Calculated properties

compound	symmetry	system	theory	remark	result	observed
CrNb2CN2	I4/mmm	-	optB88-vdW	-	net magnetization 0.27 μB/atom	-
ZnAl2ZrN4	Pm	-	rev-vdW-DF2	doubtful	m_h* (harmonic average over directions) 2.720 mₑ	-
Mo3Ru2	R-3m	-	MACE-MPA-0 (machine-learned potential)	-	average volume per atom 15.3 Å3/atom	-
TaNb3N4	C2/m	-	PET-OMat-S (machine-learned potential)	-	heat of formation -1.08 eV per atom	-
Lu4FeZn3	P4/mmm	-	DFT-HSE06	-	heat of formation -0.15 eV per atom	-
SrCaSb4O8	Cm	-	MACE-MPA-0+D3(BJ) (machine-learned potential)	-	heat of formation -2.10 eV per atom	-
C10H8BCl2N2	P-1	-	HSE06+D3	-	maximum distance from N to its first-shell neighbors 1.517 angstrom	-
LaIrSi	P2_13	-	DFT-r2SCAN	-	calculated band gap E_g 0.00 eV	band gap 0 eV (LaIrSi (ZrOS) type, a metal, no gap)
H4MnO2F2	C2/m	-	PBEsol+SOC	-	largest on-site spin moment 4.545 μ_B; maximum absolute site-resolved orbital moment m_orb 0.000 μ_B	-
Fe13Ge3	Pm-3m	-	HSE12s	-	calculated band gap E_g 0.00 eV	-
B2 PdIn	-	biaxial ε_∥ = +3%, (111) plane	GW (G0W0 from PBE)	-	D(E) averaged from about 0.2 eV below to about 0.2 eV above E_F 0.381 states/eV per atom	-
K5VO5	C2/c	-	PBE+U	-	lattice parameter along the a axis 6.880 angstrom; lattice parameter b 11.36 angstrom; cell parameter along the c axis 10.85 angstrom; lattice angle β of the conventional cell 107.0 °	-
SrAu2	P6/mmm	lattice parameters set to BaAu2 values	DFT-r2SCAN	-	B_0 37 GPa	-
C10H8Br2Cl2Sb2Pt	P-1	-	HSE06+D3(BJ)	-	calculated band gap E_g 0.89 eV	-
Mn2Fe3Co2	Cm	-	MEAM (force field)	doubtful: this method may have relaxed the cell to another structure than the given one	lowest optical phonon frequency at Γ (imaginary shown as negative) 37.78 cm^-1	-
VCu3	P63/mmc	-	PBEsol+DMFT	-	calculated band gap E_g 0.00 eV	-